Formula	System	Functional	Remark	Result
carbon on the oxygen site with added hydrogen near the interface of a-Al$_2$O$_3$ on a-InGaZn$_4$O$_7$	within non-crystalline InGaZn$_4$O$_7$, 1.9 Å from interface no. 1	r²SCAN	one site in one model; one charge is only metastable; the glass itself may hold the carrier; the passivant doesn't stay bonded at the defect; includes a wider rearrangement of the stack; the same calculation in HSE06 missed its lab check	transition level above valence band of amorphous InGaZn4O7 (0/-1) 1.61 eV
oxygen-vacancy–nitrogen complex near the interface of an amorphous HfO$_2$ film on amorphous InGaZn$_4$O$_7$	within non-crystalline InGaZn$_4$O$_7$, 1.8 Å from interface no. 1	TASK	one site in one model; the glass itself may hold the carrier; the defect moves or rebonds away from this site; includes a wider rearrangement of the stack; the same calculation in HSE06 missed its lab check	transition level above valence band of amorphous InGaZn4O7 (+5/+4) 0.32 eV; transition level above valence band of amorphous InGaZn4O7 (+4/+3) 0.92 eV